Simulation summary

1. CuHoS2 (Pnma, orthorhombic), sulfur self-interstitial (S_i), under the most favorable growth conditions for the defect: r2SCAN with HSE06 band edges (remark: further charges may be stable) formation energy with the Fermi level at midgap 1.31 eV
2. La2Ag2O2TeSe (P4mm), N on Te's site, in the growth that favours it most: r2SCAN with HSE06 band edges formation energy with the Fermi level at midgap 3.96 eV
3. CdCu2SSnTe3 (Cm, monoclinic), neodymium substitutional on cadmium (NdCd), under the most favorable growth conditions for the defect: r2SCAN+rVV10 with HSE06 band edges (remark: further charges may be stable) formation energy with the Fermi level at midgap 1.99 eV
4. YAlTeO6 (P-31c), Mg on Al's site, in the growth that favours it most: r2SCAN with HSE06 band edges (remark: further charges may be stable) formation energy with the Fermi level at midgap 0.51 eV
5. BiBrO2Sr (Cmcm, orthorhombic), lithium substitutional on strontium (LiSr), under the most favorable growth conditions for the defect: r2SCAN with HSE06 band edges (remark: further charges may be stable) formation energy with the Fermi level at midgap -0.15 eV
6. Ca2TiSnSi2O10 (P-1), P on Si's site, in the growth that favours it most: r2SCAN with HSE06 band edges (remark: further charges may be stable) formation energy with the Fermi level at midgap -0.49 eV
7. cubic BaF2 (Fm-3m), interstitial F, in the growth that favours it most: r2SCAN with HSE06 band edges (remark: further charges may be stable) formation energy with the Fermi level at midgap -1.13 eV
8. Bi2(SeO3)2(SeO4) (C2/c), F on O's site, site 8f at 0.21 0.4 0.02, in equilibrium with the phases into which the crystal would decompose: r2SCAN with HSE06 band edges formation energy with the Fermi level at midgap 1.27 eV
9. CaBi6V4O20 (P-1), Ca vacancy, in the growth that favours it most: r2SCAN with HSE06 band edges formation energy with the Fermi level at midgap 0.79 eV
10. ordered Bi2Se1.5S1.5 (Pmc21, orthorhombic), nitrogen substitutional on sulfur (NS), Wyckoff site 2a, (x, y, z) = (0, 0.31, 0.87), atomic chemical potentials minimizing the defect formation energy: r2SCAN+rVV10 with HSE06 band edges (remark: further charges may be stable) formation energy with the Fermi level at midgap 2.83 eV
11. CaZnF4 (I41/a), La on Ca's site, in the growth that favours it most: r2SCAN with HSE06 band edges (remark: further charges may be stable) formation energy with the Fermi level at midgap -1.07 eV
12. CdCuGaS3 (Cm, monoclinic), lithium substitutional on cadmium (LiCd), under the most favorable growth conditions for the defect: r2SCAN with HSE06 band edges formation energy with the Fermi level at midgap -0.08 eV
13. La3AgSiSe7 (P63), interstitial H, in the growth that favours it most: r2SCAN with HSE06 band edges formation energy with the Fermi level at midgap 1.80 eV
14. Na2Sb4O7 (C2/c), Te on Sb's site, site 8f at 0.21 0.43 0.28, in the growth that favours it most: r2SCAN with HSE06 band edges formation energy with the Fermi level at midgap 1.38 eV
15. zinc blende cadmium(II) telluride (F-43m, cubic), tungsten substitutional on cadmium (WCd), under the most favorable growth conditions for the defect: r2SCAN+rVV10 with HSE06 band edges formation energy with the Fermi level at midgap 3.34 eV
16. ordered SrSe0.75S0.25 (P4/mmm, tetragonal), chromium substitutional on strontium (CrSr), Wyck. 2h, x/a = 0.5, y/b = 0.5, z/c = 0.25, allowed chemical potentials that minimize the defect's E_f: r2SCAN+rVV10 with HSE06 band edges formation energy with the Fermi level at midgap 1.43 eV